Calculated properties

Within r²SCAN+rVV10, C15H15N3O3S [No. 2] is found to have a C 2p electron count per atom (filled states) of 2.8, a barycentre of the filled part of the C 2p band referenced to the valence band edge E_v of -4.69 eV, a H 1s electron count per atom (filled states) of 0.6, a barycentre of the filled part of the H 1s band referenced to the valence band edge E_v of -5.91 eV, an O 2p electron count per atom (filled states) of 4.7 and a barycentre of the filled part of the O 2p band referenced to the valence band edge E_v of -3.01 eV.
SrMnAsF [P4/nmm] was studied in r²SCAN, where its Mn 3d electron count per atom (filled states) equals 5.5, its barycentre of the filled part of the Mn 3d band referenced to the valence band edge E_v equals -2.95 eV, its As 4s electron count per atom (filled states) equals 1.7, its barycentre of the filled part of the As 4s band referenced to the valence band edge E_v equals -10.72 eV, its As 4p electron count per atom (filled states) equals 4.6 and its barycentre of the filled part of the As 4p band referenced to the valence band edge E_v equals -2.51 eV.